Computed values

| compound | symmetry | case | method | remark | result |
|---|---|---|---|---|---|
| HfO$_{2}$(001) (monoclinic, hydroxylated, bridging OH at 7.6 nm⁻²) | - | C atom (in C4HF6; bonded to 2 F and C) of reacted hexafluorobutadiene (turned into C4HF6 (with H from the slab, on Hf and O)), θ = 0.95 nm⁻² | PBEsol ΔSCF on r2SCAN+rVV10 geometries | its lab check passed, but had no case like this; other products may be lower; less sure, as electrons probably drifted into a level that the hole pulls down | core-level C 1s binding energy (from the vacuum level of the adsorbate-free surface, calibrated to one measured line) 295.22 eV |
| bare Ru(0001) | - | band of the antisymmetric Ru-C stretch of CH2 bonded to three Ru (mixed with the twist of CH2 bonded to three Ru; the higher in wavenumber of 2 such; one mode per cell) at the reacting site after the step Me* → CH2* + H* (earlier: Me is adsorbed alone), 1.0 nm² cell | r2SCAN+rVV10 | such values missed their lab check in r2SCAN+rVV10; the product may have lower forms | harmonic wavenumber 386 cm-1 |
| oxygen vacancy near the interface of (0001)-oriented GaN with HfO$_{2}$ | - | 1.9 Å inside the a-HfO$_{2}$ layer, measured from interface 2 with the N-face (000$\bar{1}$) of GaN, site bonded to 2 Hf atoms | HISS | one site in one model; a nearby site is lower; a lower state of another sort isn't counted; includes a wider rearrangement of the stack; not converged with the cell's size; a lower structure may be missing; the same calculation in HSE06 missed its lab check | transition level above valence band of GaN (+2/-1) 4.05 eV |
| the gas-phase protolysis Ti(CH3)2Cp2 + N2H4 → Ti(NH2NH)(CH3)Cp2 + CH4 | - | - | transition-state theory with Eckart tunneling on ωB97M-V//ωB97X-D3(BJ) | this method missed its lab check on rates | log10 of the rate constant in cm³ molecule⁻¹ s⁻¹ (100 °C, high-pressure limit) -30.3; log10 of the rate constant in cm³ molecule⁻¹ s⁻¹ (200 °C, high-pressure limit) -27.3; log10 of the rate constant in cm³ molecule⁻¹ s⁻¹ (300 °C, high-pressure limit) -25.2; log10 of the rate constant in cm³ molecule⁻¹ s⁻¹ (400 °C, high-pressure limit) -23.6 |
| GaN | - | ($\mathrm{Vac_{Ga}}$ + $\mathrm{Be_{Ga}}$) complex, charge -2, spin 1, about C1 symmetry, nucleus: Be with 4 N at 1.76 to 1.82 Å, part of the defect, 1.76 Å from the atom with the most spin | DD-PBE0 on HSE06 geometries | - | isotropic ⁹Be hyperfine coupling a 2.16 MHz; axial ⁹Be hyperfine coupling b (A∥ = a + 2b) -0.58 MHz; quadrupole coupling eQVzz/h of ⁹Be 0.17 MHz; net spin on the atom (in its Voronoi cell) -0.004 electrons |
| (001)-oriented polar orthorhombic Hf$_{0.5}$Zr$_{0.5}$O$_{2}$ film (space group Pca2_1) between two short-circuited NbN(110) electrodes | - | 8 cation layers, ordered alloy, rock-salt NbN strained to match the film, abrupt interfaces, single domain, polarization referenced to cubic fluorite | r2SCAN+rVV10 | this method missed its lab check; includes any change in the interface's bonding | change in the electron barrier on polarization switching (pointing away from the electrode minus toward it) 1.55 eV; effective screening length 0.210 Å |
| the reaction Rh(EtCp)(chd)(g) + 69/2 O3(g) → Rh(s) + 13 CO2(g) + 69/2 O2(g) + 17/2 H2O(g) | - | chd: 1,3-cyclohexadiene | ωB97M(2) with measured sublimation enthalpies | the same calculation in ωB97M-V missed its lab check | reaction enthalpy at 298 K -138.50 eV |
| amorphous SiO$_{2}$ (low density) | - | reaction Si-O + NH3 → Si-NH2 + H-O of one molecule with one Si-O bond, precursor state, intact molecule beside a representative 1.63 Å bond in a 127° Si–O–Si bridge, target Si bound to 4 O, departing O to 2 Si | r2SCAN+rVV10 | the glass is a bond-switching model; other bonds change too | Bader charge of the attacked Si 3.26 e; Bader charge of the leaving O -1.63 e; Bader charge of the molecule's N -1.29 e; Bader charge of the transferred H 0.45 e |
| ZrS$_{2}$ monolayer supported on a polar α-In$_{2}$Se$_{3}$-like In$_{2}$Te$_{3}$ monolayer | - | 2×2 on √3×√3 cells, rotated by 30°, the polar layer strained to fit | r2SCAN+rVV10 | not checked against measurements | biaxial strain of the α-In2Se3-type In2Te3 layer -1.82 %; magnitude of the electrostatic potential step across a lone α-In2Se3-type In2Te3 layer on this lattice 1.028 V; biaxial strain of the ZrS2 layer 0.00 % |
| amorphous InGaZnO4 | - | Zn atom (bonded to 4 O; 3.75 Å from the defect) at an O vacancy holding one H (charge -1; as H on metal; the missing O was bonded to 2 Ga and 1 Zn; nearest metals Ga at 1.5 Å, Ga at 1.5 Å, Zn at 2.0 Å, Zn at 3.8 Å and In at 3.8 Å) | DFT-r2SCAN | not checked against measurements; a learned potential made the glass; metals trap two of the electrons, and in HSE06 such forms are almost never as stable as charge +1; without the cell's charged background, about 0.2 eV higher per unit of positive charge; with the core hole its sign may differ | initial-state Zn 1s binding-energy shift (relative to its element's mean in the defect-free film) 0.06 eV; initial-state Zn 1s binding-energy shift (relative to the same atom without the defect) -0.09 eV |
| P42/nmc tetragonal Hf$_{0.5}$Zr$_{0.5}$O$_{2}$:(Sc,F), Sc on 3.12% of cation sites, F on 1.56% of anion sites | - | 0 GPa, Zr$_{16}$Hf$_{15}$ScO$_{63}$F quasirandom supercell, single configuration | r2SCAN+rVV10 | this method missed its lab check | energy relative to the polar Pca21 phase 56.9 meV per formula unit |
| reactant complex of the gas-phase protolysis WO$_{2}$Cl$_{2}$ + CH$_{3}$C(O)OH → WO$_{2}$(CH$_{3}$C(O)O)Cl + HCl | - | 2S+1 = 1 | ωB97X-D3(BJ) | - | W-Cl distance (bond that the reaction breaks) 2.31 Å; W-Cl Mayer bond order (bond that the reaction breaks) 1.02; H-O distance (bond that the reaction breaks) 1.00 Å; H-O Mayer bond order (bond that the reaction breaks) 0.87; W-O distance (bond that the reaction forms) 2.22 Å; W-O Mayer bond order (bond that the reaction forms) 0.37 |
| oxidation of the Si-Si linkage in Si(SiH$_{3}$)F$_{2}$-SiH$_{3}$ (a molecular model of silicon) in aqueous media with H$_{2}$O$_{2}$ as the oxidant | - | 1 M etchant, +4 explicit H2O, multi-step oxidation | LC-ωPBE-D3(BJ)/SMD//B3LYP-D4 | this method missed its lab check | Gibbs energy of the reactant complex relative to the separated reactants (25 °C) 27.0 kJ/mol; Gibbs energy of the first transition state relative to the separated reactants (Si-O forms and H transfer, 25 °C) 34.1 kJ/mol; Gibbs energy of the intermediate relative to the separated reactants (adduct, 25 °C) 35.1 kJ/mol; Gibbs energy of the second transition state relative to the separated reactants (Si-O forms, Si-Si breaks, O-O breaks and H transfer, 25 °C) 73.7 kJ/mol; Gibbs energy of the product complex relative to the separated reactants (25 °C) -513.8 kJ/mol |
| an intermediate of the gas-phase reaction RuCp2 + Si(OCH3)(OSiH3)3 → Ru(CH3O)Cp + Si(OSiH3)3(cyclo[CHCHCHCHCH]) | - | singlet, with both the old and the new bonds; second reactant: a molecular model of a methoxy group; surface modeled: silica | ωB97X-D3(BJ) | - | Si-C distance (bond that the reaction forms) 1.89 Å; Si-C Mayer bond order (bond that the reaction forms) 0.96 |
| CH$_{3}$CH$_{2}$CH$_{2}$CH$_{3}$* dissociation to CH$_{3}$CH$_{2}$CH$_{2}$CH$_{2}$* and H* on C54-phase TiSi$_{2}$(131) with mixed Si/Ti termination (indexed with a < b < c) | - | - | harmonic transition-state theory on rev-vdW-DF2 | this method missed its lab check on barriers; the barrier may be too low, as DFT didn't follow the whole path | log10 of the forward rate constant in s⁻¹ (200 °C) 5.7; log10 of the forward rate constant in s⁻¹ (300 °C) 6.9; log10 of the forward rate constant in s⁻¹ (400 °C) 7.7; log10 of the backward rate constant in s⁻¹ (300 °C, per site at unit coverages) 8.4; log10 of the reaction probability per collision from the gas (300 °C) -3.5 |
| amorphous In-Ga-Zn-O (In:Ga:Zn = 2:1:1) | - | In atom (bonded to 5 O; 3.11 Å from the defect) at an O vacancy holding one H (charge +1; as H on metal; the missing O was bonded to 3 In; nearest metals In at 1.9 Å, In at 2.1 Å, In at 2.3 Å, In at 3.1 Å and Ga at 3.3 Å) | LAK on r2SCAN geometries | such values missed their lab check, which had only other elements; a learned potential made the glass | quadrupole coupling C_Q of ¹¹⁵In -114 MHz |
| reaction Ti(N(CH3)2)2Cl2* → Ti(N(CH3)2)Cl2* + N(CH3)2* on Al-terminated γ-TiAl(110) precovered with 3.7 CH3CH(CH2)CH3 per nm² | - | surface cell area 1.37 nm² | harmonic transition-state theory on rev-vdW-DF2 | this method missed its lab check on clean surfaces' barriers; the surface itself rearranges; the layer rearranges into a higher form than its reference, and a lower one may exist; may include a further rebuilding of the surface; may be too fast, as any rise to the separated fragments isn't counted | log10 of the forward rate constant in s⁻¹ (200 °C) -14.4; log10 of the forward rate constant in s⁻¹ (300 °C) -10.4; log10 of the forward rate constant in s⁻¹ (400 °C) -7.6; log10 of the reaction probability per collision from the gas (300 °C, if the layer doesn't block it) -23.9 |
| beta-Si3N4 | P63/m | P on Si's site next to interstitial O, net spin 0 μB at charge +1 and 1 μB at charge 0, in a metastable form at charge +1 | DD-r2SCAN + one-dimensional multiphonon theory with HSE06 coupling | it has rearranged away from the named sites; a lower electronic state was found; the pair isn't bound at some charges; one vibration describes it poorly; such values missed their lab check badly, and real capture can be far faster | direct multiphonon capture cross-section at 300 K (hole capture at charge 0) 8.6e-22 cm² |
| a-In-Ga-O (cation ratio In:Ga = 2:1) | - | O atom (bonded to 2 In and 1 Ga; 3.40 Å from the defect) at an O vacancy holding two H (charge +2; as one H on metal and a hydroxyl; the missing O was bonded to 4 In; nearest metals In at 2.1 Å, In at 2.2 Å, In at 2.5 Å, In at 2.6 Å and Ga at 3.6 Å) | DFT-r2SCAN | such values missed their lab check; a learned potential made the glass | quadrupole coupling C_Q of ¹⁷O 5.26 MHz; field-gradient asymmetry η 0.32 |
| gaseous MnO2 | - | name: manganese dioxide | binary-encounter-Bethe (BEB) theory on G0W0 levels//ωB97X-D3(BJ) | not checked against measurements | total electron-impact ionization cross section at 12 eV 0.0966 Å²; total electron-impact ionization cross section at 15 eV 0.714 Å²; total electron-impact ionization cross section at 20 eV 2.06 Å²; total electron-impact ionization cross section at 30 eV 3.93 Å²; total electron-impact ionization cross section at 50 eV 5.78 Å²; total electron-impact ionization cross section at 70 eV 6.45 Å² |
| CuAu-I ordered In$_{0.5}$Ga$_{0.5}$As | P$\bar{4}$m2 | ($\mathrm{Vac_{In}}$ + $\mathrm{Sn_{In}}$) complex, In and Ga in alternate (001) planes (the real alloy is mostly random), charge -2, atom: Sn with 4 As at 2.61 to 2.65 Å, part of the defect | HSE06 ΔSCF on r2SCAN geometries | such values missed their lab check, which had only other elements; one k-point can split like atoms by about 0.3 eV | core-level Sn 3d binding-energy shift (relative to Sn on In's site at charge +1) -0.78 eV |
| Co_i in amorphous ZrO$_{2}$ | - | charge: +2, configurational average over supercells | DFT-r2SCAN | a learned potential made the glass | Bader charge of Co (at the start of migration) 1.34 e; net spin moment (at the start of migration) 3 μB; distance from Co to its nearest atom (at the start of migration) 1.95 Å; strain energy of the glass (at the start of migration) 1.89 eV |
| rhombohedral Bi$_{2}$Te$_{3}$ | R$\bar{3}$m | $\mathrm{B_{Te}}$, occupying the 6c position, with site-to-neighbor distances to 3 Bi and 2 Te averaging 3.36 Å | r2SCAN+rVV10 | - | Bader charge of the B atom (defect charge +5) 0.05 e; Bader charge of the B atom (defect charge +4) 0.03 e |
| fluorinated (110) face of rutile-phase SnO$_{2}$ carrying 9.3 fluorine atoms per square nanometer | - | reaction Sn* + 4 F* + 2 THF(g) → Sn vacancy + SnF4(THF)2(g) at a top Sn atom (originally bonded to 5 O and 1 F), 1.29 nm² surface cell | rev-vdW-DF2//r2SCAN+rVV10 | not checked against measurements; sensitive to the slab's thickness | overall reaction energy per atom removed 2.85 eV |